Calculated properties

When BaGe2NbN5 (No. 19) is calculated with DFT-r2SCAN, the ΔEf is -0.61 eV per atom.
When Li3Mn4N4 (No. 121) is calculated with DFT-r2SCAN, the largest atomic magnetic moment is 3.75 Bohr magnetons, the saturation magnetization is 0.10 T, the modulus of the electron spin polarization P(EF) is 83 % and the ferromagnetic stabilization energy relative to the lowest competing magnetic order is -329 meV per magnetic atom.
When Ta3Mo3C (No. 123) is calculated with DFT-r2SCAN, the average volume per atom is 15.2 Å³ per atom.
We ran DFT-r2SCAN on In2WO3 (Cmcm) and found that its average volume per atom is 18.0 Å³ per atom.
We ran DFT-r2SCAN on Ti3Cr2PdGe3 (Amm2) and found that its bulk modulus B is 121 GPa.
When the MgTi2Te4(100) surface (No. 227) is calculated with r²SCAN+rVV10, the specific surface energy is 0.56 J m-2.
When the orthorhombic molybdenum monoboride(150) surface is calculated with DFT-r2SCAN, the E_vac − EF is 4.64 eV.
When Co4CuC4 (I4/m) is calculated with DFT-r2SCAN, the average volume per atom is 10.0 Å³ per atom.